| Compound | Symmetry | Functional | SOC-corrected r2SCAN band gap [eV] |
|---|---|---|---|
| orthorhombic BaSrZnSe3 | Pnma, no. 62 | r²SCAN + spin-orbit coupling | 2.22 |
| cubic Cs2RbCoH6 | Fm-3m, no. 225 | r²SCAN + spin-orbit coupling | 2.27 |
| Sc2(SeO3)(SeO4)(TeO3) | P21/c | r²SCAN + spin-orbit coupling | 4.27 |
| Na4YSc3Se8 | R-3m | r²SCAN + spin-orbit coupling | 1.61 |
| Bi3ScMo2O12 | C2/c | r²SCAN + spin-orbit coupling | 2.97 |
| monoclinic C2F4 | P2_1/c, no. 14 | r²SCAN + spin-orbit coupling | 5.56 |
| monoclinic Tl2Mg3Br8 | C2/m, no. 12 | r²SCAN + spin-orbit coupling | 3.80 |
| Cs3AsO3S | P21/m | r²SCAN + spin-orbit coupling | 4.15 |
| monoclinic C10H10CdCl4N2 | C2/c, no. 15 | r²SCAN + spin-orbit coupling | 2.10 |
| monoclinic K2P2O5F2 | C2/c, no. 15 | r²SCAN + spin-orbit coupling | 5.96 |
| triclinic AgAlBr3Cl | P1, no. 1 | r²SCAN + spin-orbit coupling | 3.77 |
| C26H20N2S6 | P-1 | r²SCAN + spin-orbit coupling | 0.65 |
| monoclinic C28H26N2O4Ti | C2, no. 5 | r²SCAN + spin-orbit coupling | 1.84 |
| hexagonal BaPdTe | P6_3/mmc, no. 194 | r²SCAN + spin-orbit coupling | 0.22 |
| triclinic K4(H3PO4)(HSO4)2(SO4) | P1, no. 1 | r²SCAN + spin-orbit coupling | 6.17 |
| rhombohedral RaThAs2 | R-3m, no. 166 | r²SCAN + spin-orbit coupling | 0.51 |
| C8H4B2S6 | P21/c | r²SCAN + spin-orbit coupling | 2.44 |
| orthorhombic Na4(AsO4)(OH) | Pnma, no. 62 | r²SCAN + spin-orbit coupling | 4.34 |
| rhombohedral BaCaPI | R3m, no. 160 | r²SCAN + spin-orbit coupling | 1.70 |
| triclinic C16H16N4O | P-1, no. 2 | r²SCAN + spin-orbit coupling | 2.36 |
| rhombohedral Pa6UN12 | R-3, no. 148 | r²SCAN + spin-orbit coupling | 1.57 |
| monoclinic C4H4N4Cl2 | P2_1/c, no. 14 | r²SCAN + spin-orbit coupling | 2.13 |
| tetragonal Ba4SrAu2O8 | I4/mmm, no. 139 | r²SCAN + spin-orbit coupling | 1.62 |
| NaBaInS3 | Cmcm | r²SCAN + spin-orbit coupling | 2.02 |